Compound  Case  Functional  Remark  Initial-state Ga 1s binding energy relative to the average for gallium in the defect-free film [eV]  Initial-state Ga 1s core-level binding energy shift relative to the same atom in the defect-free structure [eV]
InGaZnO₄ (amorphous, quench rate = 270 K/ps)  Ga atom (bonded to 4 O; 3.18 Å from the defect) at interstitial H (charge -1; as a hydroxyl; nearest metals Zn at 2.1 Å, Ga at 2.3 Å, Ga at 2.5 Å, In at 2.9 Å and In at 3.2 Å)  r²SCAN  not checked against measurements; a learned potential made the glass; metals trap two of the electrons, and in HSE06 such forms are almost never as stable as charge +1; includes a lasting rearrangement of the glass; without the cell's charged background, about 0.2 eV higher per unit of positive charge; with the core hole its sign may differ  0.37  -0.17